an AuPdMg3(010) slab (space group Cmcm, No. 63) (t_film = 7.9 Å) was studied in HSE (remark: doubtful: it includes the strain energy of another functional's geometry), where its surface energy equals 0.70 J/m².
Within PET-OMAD-S (machine-learned potential), an ordered Sc0.5Ga0.5N(010) slab (space group C2/m, No. 12) (t_film = 7.7 Å) (remark: doubtful: the cell's symmetry or starting geometry may have kept it from a lower structure) is found to have a surface energy of 2.42 J/m².